In2 Pd1 Pt2 Zn1 Zr3 in Amm2, #38; DFT-r2SCAN; 11 component of the elastic stiffness tensor in Voigt notation: 183 GPa; 12 component of the elastic stiffness tensor in Voigt notation: 105 GPa; 13 component of the elastic stiffness tensor in Voigt notation: 118 GPa; 22 component of the elastic stiffness tensor in Voigt notation: 235 GPa; 23 component of the elastic stiffness tensor in Voigt notation: 106 GPa; 33 component of the elastic stiffness tensor in Voigt notation: 241 GPa
Au1 Ba2 Mg3 Sn4 in P4̄m2, #115; DFT-r2SCAN; Fermi-level DOS projected onto Ba 5d orbitals (per eV per Ba atom): 0.28; Fermi-level DOS projected onto Au 5d orbitals (per eV per Au atom): 0.16; Fermi-level DOS projected onto Sn 5s orbitals (per eV per Sn atom): 0.027; Fermi-level DOS projected onto Sn 5p orbitals (per eV per Sn atom): 0.51
Cs2 Mo15 S19 in R3̄c, #167; DFT-r2SCAN; magnetization M: 0.00 μ_B/atom
ScFe5 in F-43m; DFT-r2SCAN; density of states at the Fermi energy: 0.55 per eV per atom
NaYO2 in C2/c; DFT-r2SCAN; bulk modulus (K): 95.4 GPa
Au2 Sr1 Zn3 in P6/mmm, #191; DFT-r2SCAN; magnitude of the Zn quadrupole coupling constant: 17.7 MHz; max. NQR freq. (Zn): 4.99 MHz
Al1 Ce1 Ni4 in Cmmm, #65; DFT-r2SCAN; magnetization M: 0.06 μ_B/atom
B14 Ba4 O31 Pb2 Zn4 in P1, #1; DFT-r2SCAN; bulk modulus (K): 53.2 GPa
Co2 Te3 V1 in P2₁/m, #11; r²SCAN+rVV10; 5p-projected electron count per Te site in the occupied bands: 4.4; Te 5p-band center vs. EF (occupied states): -3.26 eV
N4 Si1 Ta3 in Pm3̄m, #221; DFT-r2SCAN (remark: metallic, and in good metals electrons carry most of the heat); B/G: 3.42; longitudinal wave speed cL: 5.78 km s⁻¹; shear sound velocity: 2.65 km s⁻¹; average speed of sound: 2.98 km s⁻¹; θ_Debye: 405 K; minimum lattice contribution to the thermal conductivity: 1.3 W/m·K
Pd4 Sn2 Ti3 in P3̄m1, #164; DFT-r2SCAN; Im ε_inter at ħω = 3 eV: 15; Im ε_inter at ħω = 5 eV: 9.2
Sr5FeMo4O15 in P1; r²SCAN+U shifted to the HSE06 gap; calculated absorption onset relative to the band gap: 0.27 eV; direct-transition absorption onset at α = 10 × 10⁴ cm⁻¹: 1.51 eV; linear absorption coefficient (direct transitions, 589 nm): 20 per μm; ideal solar cell efficiency η (thickness L = 0.5 μm, direct absorption): 26.4 %
Bi2 La4 N1 in P2₁/m, #11; r²SCAN+rVV10; magnetization: 0.028 T; degree of spin polarisation at the Fermi energy: 18 %
TbSeI in Pmmn; r²SCAN+rVV10; cell volume per atom: 35.2 Å³/atom
C16H24CaN6O10S4 in P-1; r²SCAN+rVV10; shortest O–H distance: 0.97 Å; shortest N–H distance: 1.01 Å; shortest C–H distance: 1.08 Å; shortest C–N distance: 1.29 Å; shortest C–C distance: 1.39 Å; shortest O–S distance: 1.46 Å
MgCo5(P2O7)4 in P-1; DFT-HSE06; calculated Eg: 0.39 eV
As4 Ga4 S1 Zn1 in R3m, #160; DFT-r2SCAN; magnitude of the S quadrupole coupling constant: 5.00 MHz; max. NQR freq. (S): 2.50 MHz
C₁₀H₇Cl₂NO in P1̄, #2; r²SCAN+rVV10; Bader volume averaged over C sites: 9.2 Å3; Bader volume averaged over H sites: 6.3 Å3; Bader volume averaged over O sites: 13.8 Å3; Bader volume averaged over N sites: 15.1 Å3; Bader volume averaged over Cl sites: 29.4 Å3
Ag1 Bi1 F4 in P4/mmm, #123; r²SCAN shifted to the HSE06 gap; RI (long-wavelength limit): 1.75; electronic dielectric constant: 3.06; index of refraction at 589 nm: 1.77; optical anisotropy Δn in the long-wavelength limit: 0.006; birefringence at 589 nm: 0.005; νd: 42
Cl6 In1 V2 in P3̄1m, #162; r²SCAN+U+rVV10; 5s-projected electron count per In site in the occupied bands: 1.5; In 5s-band center vs. EF (occupied states): -3.52 eV; 5p-projected electron count per In site in the occupied bands: 1.1; 3d-projected electron count per V site in the occupied bands: 3.6; V 3d-band center vs. EF (occupied states): -1.46 eV; 3p-projected electron count per Cl site in the occupied bands: 5.5
Cr2 Ir2 Ni1 in C2/m, #12; DFT-r2SCAN; shortest Cr–Ir distance: 2.55 Å; shortest Ni–Ir distance: 2.60 Å
Mg1 Pd2 Sc4 Zn1 in R3̄m, #166; DFT-r2SCAN; electric field gradient (EFG) Vzz at magnesium nuclei: -0.63 ×10²¹ V/m²; EFG asymmetry parameter η at the Mg site: 0.00; magnitude of the Mg quadrupole coupling constant: 3.02 MHz; max. NQR freq. (Mg): 0.905 MHz; electric field gradient (EFG) Vzz at palladium nuclei: -0.58 ×10²¹ V/m²; EFG asymmetry parameter η at the Pd site: 0.00
C1 Nb2 S1 Se1 in P3m1, #156; DFT-HSE06; calculated Eg: 0.00 eV
NaIn in Fd-3m; DFT-r2SCAN; calculated Eg: 0.00 eV
Ga2 Sn1 Ti3 in Cmmm, #65; DFT-r2SCAN; resistivity–mean free path product along the worst axis: 25.0 ×10⁻¹⁶ Ω m²
Al1 Mg1 Ni2 in Fm3̄m, #225; DFT-r2SCAN; R at λ = 450 nm: 43 %; R at λ = 550 nm: 44 %; R at λ = 633 nm: 51 %; R at λ = 650 nm: 52 %
Ag1 Cs1 F6 Pt1 in P312, #149; DFT-r2SCAN; electric field gradient (EFG) Vzz at cesium nuclei: -5.36 ×10²¹ V/m²; EFG asymmetry parameter η at the Cs site: 0.00; magnitude of the Cs quadrupole coupling constant: 0.445 MHz; max. NQR freq. (Cs): 0.095 MHz; electric field gradient (EFG) Vzz at silver nuclei: 6.01 ×10²¹ V/m²; EFG asymmetry parameter η at the Ag site: 0.00
Br6 Na1 Te1 Tl1 in P3̄1c, #163; r²SCAN+rVV10; 4p-projected electron count per Br site in the occupied bands: 5.4; centre of gravity of the occupied Br 4p states with respect to the top of the valence band: -1.99 eV
CsRb3O2 in Pn-3m; r²SCAN+rVV10; electric field gradient (EFG) Vzz at cesium nuclei: 0.00 ×10²¹ V/m²; electric field gradient (EFG) Vzz at rubidium nuclei: -0.56 ×10²¹ V/m²; EFG asymmetry parameter η at the Rb site: 0.00; magnitude of the Rb quadrupole coupling constant: 1.79 MHz; max. NQR freq. (Rb): 0.897 MHz; electric field gradient (EFG) Vzz at oxygen nuclei: -1.36 ×10²¹ V/m²
RbMnAuS2 in Cmme; DFT-HSE06; calculated minimum direct energy gap: 2.44 eV; calculated electronic band gap Eg with SOC included: 2.21 eV
Mg1 Rb2 S4 Sn1 in I4̄, #82; r²SCAN+rVV10; 4p-projected electron count per Rb site in the occupied bands: 6.0; centre of gravity of the occupied Rb 4p states with respect to the top of the valence band: -9.69 eV; 5s-projected electron count per Sn site in the occupied bands: 1.1; centre of gravity of the occupied Sn 5s states with respect to the top of the valence band: -7.70 eV; 5p-projected electron count per Sn site in the occupied bands: 2.0; 3p-projected electron count per S site in the occupied bands: 5.1
K₂MnCl₄·2H₂O in I4̄2m, #121; DFT-HSE06; calculated Eg: 5.05 eV